* NbMo6 [R-3]: MACE-MPA-0 (machine-learned potential) atomic volume 16 Å³ per atom
* LaCoPdSb2(1 1 0) [#129], 4.5 Å film: HSE12s computed Eg 0.0 eV
* RbCd4P2As [R-3m], neutral Rb vacancy, 32-atom cell, from the pure elements: PET-OMat-S (machine-learned potential) defect formation energy 1.6 eV
* tavorite LiFeSO4F, neutral sulfur monovacancy, 32-atom cell: BEEF-vdW (remark: doubtful: a reported test of magnetic order or of stability may not show what is said of it) net spin magnetization integrated over the cell 0.001 μB, largest atomic spin magnetic moment 3.901 μB
* Zr2GaSeS3 [C2/m]: DFT (PBEsol) density ρ 4.400 g/cm3, average nearest-neighbour interatomic distance 2.626 Å, unit-cell parameter a 12.44 Å, b-axis length 7.173 Å, cell length c 7.233 Å, β angle of the conventional unit cell 90.90 degrees
* MgCu2SnSe4 [#111]: r2SCAN+SOC (remark: doubtful: it includes the strain energy of another functional's geometry) formation energy -0.6 eV/atom
* W4MoS7Se3 [Cm], neutral W vacancy (site 2 of 4), 30-atom cell: hybrid DFT (HSE06) (remark: doubtful: the moment doesn't fit the electron count, so bands are partly filled on this k-mesh) computed largest Eg near the Fermi energy 0.214 eV, computed gap between the highest occupied and lowest unoccupied levels 0.000 eV, net spin magnetization integrated over the cell 0.500 μB, largest atomic spin magnetic moment 0.177 μB
* Sc4CoSb(0 0 1) [#15], 12.6 Å film: hybrid DFT (HSE06) (remark: doubtful: it includes the strain energy of another functional's geometry) surface formation energy 1.4 J m⁻²